Ti_Zr in Pd1 Pt1 Zr6 in Pm-3, cubic (substituted fraction x = 1/24) was studied in r²SCAN+SOC, where its density of states within about 0.4 eV of the Fermi level equals 1.063 states/eV per atom. 1T-HfTe2 in P-3m1, trigonal was studied in LDA, where its density of states within about 0.4 eV of the Fermi level equals 0.272 states/eV per atom. Neutral V_Mg in Mg1 N1 Y3 in Pm-3m, cubic (40 atoms/cell) was studied in optB88-vdW, where its density of states within about 0.4 eV of the Fermi level equals 0.884 states/eV per atom. Within TASK, ZrSn3S6Te2 in Cm is found to have a density of states within about 0.4 eV of the Fermi level of 0.144 states/eV per atom. Mn1 Re3 Si4 Sr4 in I-42m, tetragonal was studied in N12 (remark: not the ground state), where its density of states within about 0.4 eV of the Fermi level equals 0.760 states/eV per atom, its spin polarisation near the Fermi level equals -2.98 %, its largest spin moment on one atom equals 2.641 μB and its energy of mixing from SrMnSi and SrReSi in the P4/nmm structure equals -9.217 meV/atom. Within HSE06, neutral V_B in B2 Co1 La1 Ru1 in I-4m2, tetragonal (25 atoms/cell) is found to have a density of states within about 0.4 eV of the Fermi level of 0.329 states/eV per atom. Within HSE12, O_N (site 3 of 6) in Al2 In2 N3 Sb1 in Pm, monoclinic (substituted fraction x = 1/12) is found to have a density of states within about 0.4 eV of the Fermi level of 0.082 states/eV per atom. W_Ti (site 2 of 3) in N2 Ti1 Zr1 in C2, monoclinic (substituted fraction x = 1/8) was studied in GGA-PBEsol, where its density of states within about 0.4 eV of the Fermi level equals 0.385 states/eV per atom. Ni3 W4 in P1, triclinic was studied in vdW-DF3-opt1, where its density of states within about 0.4 eV of the Fermi level equals 0.898 states/eV per atom. Within rVV10, a neutral Te vacancy (site 1 of 3) in a sheet of PtPdTe3Se (24-atom cell) is found to have a density of states within about 0.4 eV of the Fermi level of 0.512 states/eV per atom. Within LDA, Cr1 Ge1 O4 in I4_1md, tetragonal is found to have a density of states within about 0.4 eV of the Fermi level of 0.210 states/eV per atom, a spin polarisation near the Fermi level of 99.66 % and a largest spin moment on one atom of 2.165 μB. Ag_Ir in Ba1 Cu1 Ir1 Ni1 in R3m, rhombohedral (substituted fraction x = 1/8) was studied in r²SCAN+rVV10, where its density of states within about 0.4 eV of the Fermi level equals 0.682 states/eV per atom. Within GGA-PBEsol, Cu1 Hf1 Ti1 in P4/mmm, tetragonal is found to have a density of states within about 0.4 eV of the Fermi level of 0.719 states/eV per atom. Ta_V in B2 V2 Zr1 in I4/mmm, tetragonal (substituted fraction x = 1/10) was studied in GGA-PBEsol, where its density of states within about 0.4 eV of the Fermi level equals 0.509 states/eV per atom. Within LDA, Al3 In1 N2 P2 in P3m1, trigonal is found to have a density of states within about 0.4 eV of the Fermi level of 0.107 states/eV per atom. Within r²SCAN, Co1 Mg2 Ni1 Sb2 in Ibam, orthorhombic is found to have a density of states within about 0.4 eV of the Fermi level of 0.421 states/eV per atom, a spin polarisation near the Fermi level of -18.84 % and a largest spin moment on one atom of 1.262 μB.